DFT results

AgPtF4 in I4/mcm
functional: r²SCAN
field gradient Vzz (Ag): -2.06 ×10²¹ V/m²
field gradient's asymmetry (Ag): 0.00
field gradient Vzz (F): 16.9 ×10²¹ V/m²
field gradient's asymmetry (F): 0.13

As2PSn4 in No. 121
functional: r²SCAN+rVV10
field gradient Vzz (Sn): -4.21 ×10²¹ V/m²
field gradient's asymmetry (Sn): 0.35
field gradient Vzz (As): 5.25 ×10²¹ V/m²
field gradient's asymmetry (As): 0.00
quadrupole coupling size (As): 39.5 MHz
highest NQR line (As): 19.8 MHz

ScMgZr2O in P4/mmm
functional: r²SCAN
field gradient Vzz (O): -1.36 ×10²¹ V/m²
field gradient's asymmetry (O): 0.00
quadrupole coupling size (O): 0.840 MHz
highest NQR line (O): 0.252 MHz

Tl2Ag3(PO4)3 in C2/c
functional: r²SCAN
field gradient Vzz (Tl): -14.5 ×10²¹ V/m²
field gradient's asymmetry (Tl): 0.22